First-principles data

Within DFT (r2SCAN), PtZnSb (#216) is found to have an interband ε2 (0.5 eV) of 10, an interband ε2 (0.75 eV) of 18, an interband ε2 (1 eV) of 15, an interband ε2 (1.25 eV) of 12, an interband ε2 (1.5 eV) of 11 and an interband ε2 (2 eV) of 9.1.
ScRu$_2$Ga (#225) was studied in DFT (r2SCAN), where its interband ε2 (0.5 eV) equals 146, its interband ε2 (0.75 eV) equals 47, its interband ε2 (1 eV) equals 27, its interband ε2 (1.25 eV) equals 23, its interband ε2 (1.5 eV) equals 9.2 and its interband ε2 (2 eV) equals 4.4.
C$_6$H$_8$NO$_3$P (#4) was studied in r2SCAN+rVV10 shifted to the HSE06 gap, where its refractive index at long wavelengths equals 1.71, its electronic permittivity equals 2.93, its refractive index at 589 nm equals 1.75, its birefringence at long wavelengths equals 0.230, its birefringence at 589 nm equals 0.259 and its Abbe number equals 29.
CaMo$_2$B$_6$ (#71) was studied in DFT (r2SCAN), where its resistivity times mean free path along worst axis equals 14.0 ×10⁻¹⁶ Ω m².
Au$_4$SnBi$_2$Sb (#139) was studied in r2SCAN+rVV10, where its nearest neighbours (Au–Sn) equals 2.85 Å, its nearest neighbours (Au–Bi) equals 2.88 Å and its nearest neighbours (Au–Sb) equals 2.88 Å.
Within r2SCAN+rVV10, Cs$_3$Ho$_2$Br$_9$ (#167) is found to have an electrons per atom (filled shells, Cs 5p) of 6.0, a band centre from the valence band top (filled shells, Cs 5p) of -6.53 eV, an electrons per atom (filled shells, Ho 5d) of 1.8, an electrons per atom (filled shells, Br 4p) of 5.5 and a band centre from the valence band top (filled shells, Br 4p) of -1.19 eV.
Tl3TaSeS3 (R3m) was studied in r2SCAN+rVV10, where its electrons per atom (filled shells, Tl 6s) equals 1.9, its band centre from the valence band top (filled shells, Tl 6s) equals -3.90 eV, its electrons per atom (filled shells, Tl 6p) equals 1.0, its electrons per atom (filled shells, Ta 5d) equals 3.6, its electrons per atom (filled shells, Se 4p) equals 4.5 and its band centre from the valence band top (filled shells, Se 4p) equals -1.63 eV.
Within r2SCAN+rVV10, LiBa$_2$Pd$_4$Bi$_3$ (#115) is found to have a nearest neighbours (Li–Pd) of 2.73 Å, a nearest neighbours (Pd–Bi) of 2.73 Å and a nearest neighbours (Ba–Pd) of 3.61 Å.